Simulation summary

r2SCAN+rVV10 on rescaled r2SCAN geometries predicts that Ar trapped at a vacancy of Ti in titanium monosilicide (space group Pnma, No. 62) (Ar with 7 Si and 4 Ti neighbors) (remark: not checked against measurements; the small cell strains the interstitial, raising its energy) has a binding energy of interstitial argon to the vacancy excluding ZPE (positive for attraction) of 4.57 eV and an energy released when the vacancy captures an interstitial Ar atom (positive if exothermic, with r²SCAN zero-point correction) of 4.58 eV.